First-principles data

With r²SCAN+rVV10 shifted to the HSE06 gap, we obtain for GaSeI (space group Pca2<sub>1</sub>) a refractive index at long wavelengths of 2.35, an electronic permittivity of 5.51, a refractive index at 589 nm of 2.50, a birefringence at long wavelengths of 0.094, a birefringence at 589 nm of 0.107 and a Abbe number of 10.
With r²SCAN+rVV10 shifted to the HSE06 gap, we obtain for Bi<sub>2</sub>N<sub>2</sub>Se<sub>3</sub> (space group P-1) a refractive index at long wavelengths of 3.34, an electronic permittivity of 11.2, a refractive index at 589 nm of 5.02, a birefringence at long wavelengths of 1.322, a birefringence at 589 nm of 3.366 and an onset of direct absorption at 1 per μm of 1.58 eV.
Calculations on CeSbO<sub>4</sub>Cl (space group C2/m) with r²SCAN shifted to the HSE06 gap yield a refractive index at long wavelengths of 2.03, an electronic permittivity of 4.12, a refractive index at 589 nm of 2.15, a birefringence at long wavelengths of 0.099, a birefringence at 589 nm of 0.153 and a Abbe number of 8.7.
With r²SCAN shifted to the HSE06 gap, we obtain for K<sub>3</sub>NpO<sub>6</sub> (space group P2<sub>1</sub>/c) a refractive index at long wavelengths of 1.85, an electronic permittivity of 3.41, a refractive index at 589 nm of 1.94, a birefringence at long wavelengths of 0.016, a birefringence at 589 nm of 0.146 and an onset of direct absorption at 1 per μm of 2.58 eV.